| Formula | Case | Theory | Remark | CTL (+2/+1) referenced to the valence band edge, cell volume changed hydrostatically by -1.5% [eV] | CTL (+2/+1) referenced to the valence band edge, cell volume changed hydrostatically by +1.5% [eV] | ε(+2/+1) − E_VBM at -2% biaxial (001) strain [eV] | Fermi level above EV at which the stable charge state changes between +2 and +1, at -1% strain under uniaxial stress along [100] [eV] | Fermi level above EV at which the stable charge state changes between +2 and +1, at +1% strain under uniaxial stress along [100] [eV] |
|---|---|---|---|---|---|---|---|---|
| baddeleyite-type HfO2 | interstitial N complexed with Si at the Hf position, charge-state-specific ground-state geometry | HSE06 hybrid DFT | the supercell may bias an open shell's anisotropy; not checked against measurements | 2.346 | 2.381 | 2.157 | 2.465 | 2.236 |